At the PBEsol level, La<sub>5</sub>Mg (space group Cmmm) shows a D<sub>calc</sub> of 6.18 g/cc and an electronic density of states at the Fermi level N(E<sub>F</sub>) of 1.33 per eV per atom.

At the r2SCAN level, LaScGe (space group I4/mmm) shows a D<sub>calc</sub> of 5.45 g/cc, an energy above the lowest-energy combination of other phases of -39 meV atom⁻¹ and an electronic density of states at the Fermi level N(E<sub>F</sub>) of 0.51 per eV per atom.